{"formula": "4H-SiC(0001) slab whose top Si atoms each carry one OH", "case": "ordered monolayer of the aminosilane C10H16F9NSi (O-H* + R-SiMe2(NMe2) → O-SiMe2R* + HNMe2, R = 1H,1H,2H,2H-perfluorohexyl), Γ = 3.05 molecules nm⁻², 1/cell", "xc": "rev-vdW-DF2", "remark": "not checked against measurements; on the hexagonally stacked one of this polytype's two terraces", "reaction energy per molecule relative to the uncoated surface and gas-phase molecules (negative = favorable) [eV]": -0.56, "area-normalized reaction energy with respect to the uncoated substrate and the vapor (negative values favorable) [eV/nm²]": -1.7}
{"formula": "normal spinel magnesium aluminate", "case": "vanadium-for-magnesium substitution", "xc": "HSE", "remark": "this method missed its lab check on levels", "ZPL of the conduction-band-to-defect transition (initial charge state +2) [eV]": 5.05, "relaxation energy E_rel (electron capture, initial charge +2) [eV]": 1.49, "average phonon energy ⟨ħω⟩ for electron trapping at a defect of charge +2 [meV]": 94, "lower limit on the Huang–Rhys factor for electron capture by a center of charge +2": 15.8, "classical electron capture barrier for charge state +2 [eV]": 2.13, "vertical emission energy for radiative electron capture by the +2 state [eV]": 3.56}
{"formula": "amorphous In-Zn-O with In:Zn = 5:1", "case": "O atom (bonded to 4 In; 3.62 Å from the defect) at interstitial H (charge -1; as a hydroxyl; nearest metals Zn at 2.6 Å, In at 2.6 Å, In at 2.7 Å, In at 2.8 Å and In at 2.8 Å)", "xc": "r²SCAN", "remark": "such values missed their lab check; a learned potential made the glass; it may ionize in a larger cell; metals trap two of the electrons, and in HSE06 such forms are almost never as stable as charge +1; includes a lasting rearrangement of the glass", "¹⁷O NMR quadrupolar coupling parameter C_Q [MHz]": 2.08, "EFG asymmetry parameter η": 0.66}
{"formula": "clean Cu(111) surface after addition of 4.6 N/nm²", "case": "recoil ejection of N from the surface, individual trajectory of nitrogen recoiling perpendicularly outward from 0.03 Å below the slab's highest atom, initial kinetic energy 5.551 eV, 4 N–Cu bonds to the surface, 0 K, 0.66 nm² cell", "xc": "r²SCAN molecular dynamics", "magnetization integrated over the atomic spheres of the N at 6.31 fs [Bohr magnetons]": 0.00, "magnetization integrated over the atomic spheres of the N at 13.8 fs [Bohr magnetons]": 0.76, "magnetization integrated over the atomic spheres of the N at 24.16 fs [Bohr magnetons]": 1.47, "magnetization integrated over the atomic spheres of the N at 35.41 fs [Bohr magnetons]": 1.71, "magnetization integrated over the atomic spheres of the N at 51.41 fs [Bohr magnetons]": 1.84, "magnetization integrated over the atomic spheres of the N at 71.06 fs [Bohr magnetons]": 1.90}
{"formula": "β-gallium oxide", "sg": "No. 12", "case": "lithium-for-gallium substitution paired with an indium-for-gallium substitution, charge -1, spin 1/2, on the Ga site with 4 O at a mean 1.84 Å and the Ga site with 6 O at a mean 2.00 Å, about C1 symmetry, nucleus: Ga with 4 O at 1.78 to 1.88 Å, 3.23 Å from the atom with the most spin", "xc": "HSE", "spin density integrated over the atom's Voronoi cell [electrons]": -0.001, "p contribution to the site's PAW-sphere spin magnetisation [electrons]": -0.001}
{"formula": "nickel disilicide (NiSi₂)", "sg": "No. 225", "case": "fluorite lattice, pulled along [100], free to deform laterally and in shear", "xc": "GGA-PBEsol", "Cauchy stress at 15% tensile strain [GPa]": 13.8, "Cauchy stress at 17.5% tensile strain [GPa]": 15.8, "Cauchy stress at 20% tensile strain [GPa]": 17.8, "Cauchy stress at 22.5% tensile strain [GPa]": 19.6, "Cauchy stress at 25% tensile strain [GPa]": 21.0, "Cauchy stress at 27.5% tensile strain [GPa]": 22.2}
{"formula": "hydroxylated monoclinic HfO₂(1̄11) with 2.3×10¹⁴ cm⁻² terminal and 2.3×10¹⁴ cm⁻² bridging OH groups", "case": "reaction O-SiH2(NEt2)* + H2O → O-SiH2(OH)* + HNEt2 (co-reactant's ligand exchange; following O-H* + SiH2(NEt2)2 → O-SiH2(NEt2)* + HNEt2; the grafted Si is bonded to one O of the surface), in-plane supercell area 1.31 nm²", "xc": "transition-state theory on rev-vdW-DF2//r²SCAN+rVV10", "remark": "r2SCAN+rVV10 missed its lab check on barriers; a higher saddle may lie on the way; the barrier may be largely the molecule's release from another site", "log rate (base 10, s⁻¹ per free site) with the gas at 1 Torr as the initial state, at 300 °C": 4.6, "log rate (base 10, s⁻¹ per free site) with the gas at 1 Torr as the initial state, at 400 °C": 4.1, "lg(k/s⁻¹), adsorbed state → TS, at 100 °C": 3.5, "lg(k/s⁻¹), adsorbed state → TS, at 200 °C": 5.6, "lg(k/s⁻¹), adsorbed state → TS, at 300 °C": 6.9, "lg(k/s⁻¹), adsorbed state → TS, at 400 °C": 7.9}
{"formula": "amorphous In-Ga-O with In:Ga = 1:2", "case": "O atom (bonded to 2 In and 2 Ga; 3.75 Å from the defect) at interstitial H (charge +1; as a hydroxyl; nearest metals Ga at 2.4 Å, Ga at 2.5 Å, In at 3.0 Å, Ga at 3.2 Å and Ga at 3.3 Å)", "xc": "r²SCAN", "remark": "such values missed their lab check; a learned potential made the glass; includes a lasting rearrangement of the glass", "¹⁷O NMR quadrupolar coupling parameter C_Q [MHz]": -2.11, "EFG asymmetry parameter η": 0.75}